| compound | space group | functional | result |
|---|---|---|---|
| Rb₂Re₃S₆ | C2/c | r²SCAN | distance to the next valence band 0.06 eV |
| Pr₂WC₂ | P4₂/mnm | r²SCAN | states at Fermi level with spin-orbit coupling 0.48 per eV per atom |
| Na₄CuO₃ | Cc | r2SCAN+U | Curie Weiss temperature 2.6 K |
| CaY₁₂Co₆ | Im3̄ | r²SCAN | magnetisation 0.031 T; spin polarisation at Fermi level -8 % |
| Ag₆Ge₂O₇ | P2₁ | r²SCAN | electron mass (at 19° from a) 0.67 m_e; electron mass (across that direction) 0.43 m_e |
| Ca₃Cu₂Zn₉ | Immm | r²SCAN | field gradient Vzz (Cu) 3.12 ×10²¹ V/m²; field gradient's asymmetry (Cu) 0.37; quadrupole coupling size (Cu) 16.6 MHz; highest NQR line (Cu) 8.49 MHz |
| Li₂EuSiO₄ | P3₁21 | r²SCAN | field gradient Vzz (Li) -0.14 ×10²¹ V/m²; field gradient's asymmetry (Li) 0.50; quadrupole coupling size (Li) 0.136 MHz; highest NQR line (Li) 0.071 MHz; field gradient Vzz (Eu) -13.0 ×10²¹ V/m²; field gradient's asymmetry (Eu) 0.93 |
| V₁₂Cr | R3̄m | r²SCAN | nearest neighbours (V–V) 2.27 Å; nearest neighbours (V–Cr) 2.39 Å |
| TlCmS₂ | R3̄m | HSE06 | calculated band gap 2.28 eV |
| RaLaNiRuO₆ | I4̄ | r2SCAN+U | sizes of spin moments (with spin-orbit coupling, Ni) 1.70 μB; sizes of spin moments (with spin-orbit coupling, Ru) 1.52 μB; sizes of spin moments (with spin-orbit coupling, O) 0.14 μB |
| Ca₃Au₂Zn | Pnma | r²SCAN | states at Fermi level with spin-orbit coupling 0.58 per eV per atom |
| ThHg₂ | P6₃/mmc | r²SCAN | resistivity times mean free path along worst axis 77.4 ×10⁻¹⁶ Ω m² |